Computed values

We ran PBEsol on HSE06 geometries on Sn on Hf's site next to interstitial N in monoclinic HfO2 [P21/c] (charge +2, spin 1/2, about C1 symmetry, nucleus: O with 1 N at 1.34 Å and 2 Hf at 2.19 to 2.26 Å, 1.34 Å from the atom with the most spin) and found that its isotropic part of the ¹⁷O hyperfine tensor is -7.86 MHz, its anisotropic ¹⁷O hyperfine coupling constant b (A∥ = a + 2b) is -27.9 MHz, its CQ(¹⁷O) is -10.4 MHz and its spin density integrated over the atom's Voronoi cell is 0.158 electrons.
We ran r²SCAN on the C-C pair (C off-centre on a vacant Ni site) in Ni1 Si1 [Pnma] (MnP structure type, 96-site cell, pair separation 3.61 Å (site separation 2.69 Å), no common host neighbour, each C with 4 Si and 1 Ni neighbours) and found that its relaxation volume change ΔV_rel on pairing is -3.0 Å3, its maximum host-atom displacement is 0.31 angstrom, its Bader charge on C is -2.40 e, its minimum C-Si distance is 1.87 angstrom and its displacement of C from the ideal lattice site is 0.88 angstrom.